DFT results

formula, symmetry, system, theory, remark, result
monoclinic ZrLa2O5, "C2/c, no. 15", -, DFT (r2SCAN), -, formation energy -3.7 eV per atom
monoclinic BNO4, "P2_1/c, no. 14", -, r2SCAN+rVV10, -, shear modulus 7 GPa; Young's modulus 19 GPa
Ta2NiO4Se2, P21/c, -, r2SCAN+rVV10, -, density 8.13 g/cm³; energy above competing phases 78 meV/atom; cohesive energy 6.37 eV/atom
triclinic RuFeSr2O6 (010), "P1, no. 1", -, DFT (r2SCAN), may be polar, surface energy 1.4 J/m²
monoclinic RhAl2O5, "P2_1/c, no. 14", -, DFT (r2SCAN), the magnetic order is undecided, largest atomic moment 0.46 μB; magnetisation 0.16 T; size of the spin polarisation at Fermi level 93 %; lead of parallel spins over the best other order 0.0 meV per magnetic atom
tetragonal Ga2FeGe (100), "P4_2nm, no. 102", no spin, DFT (r2SCAN), -, surface energy 1.2 J/m²
cubic Sc2CdO4, "Fd-3m, no. 227", -, DFT (r2SCAN), -, density 4.86 g/cm³; cohesive energy 6.04 eV/atom
orthorhombic cesium strontium iodide (CsSrI3), "Pnma, no. 62", -, DFT (r2SCAN), -, bulk modulus 11 GPa
monoclinic NbTiAs2, "P2_1/m, no. 11", -, DFT (r2SCAN), -, bulk modulus 132 GPa
monoclinic Ni2SrC2, "C2, no. 5", -, DFT (r2SCAN), -, net magnetic moment 0.0 μB per atom
tetragonal ReTiSr2O6, "I4/m, no. 87", -, DFT (r2SCAN), -, density 6.86 g/cm³; cohesive energy 6.18 eV/atom
FeHfZrS5, C2/m, -, r2SCAN+rVV10, -, density 4.94 g/cm³; energy above competing phases 32 meV/atom; cohesive energy 5.57 eV/atom